Computed values

Within GGA-PBEsol, Cu diffusion along the coincidence interface between Ru (0001) and the Ti-terminated (111) face of TiN (matched at 16:13 surface cells, rotated by 13.9°, TiN strained by 0.3% and 0.3%) (remark: the same calculation in r2SCAN missed its lab check; an idealized interface) is found to have an E_m of the substitutional Cu–Ru vacancy pair along [21̄1̄0] of 2.44 eV and an E_m of the substitutional Cu–Ru vacancy pair along [011̄0] of 2.44 eV.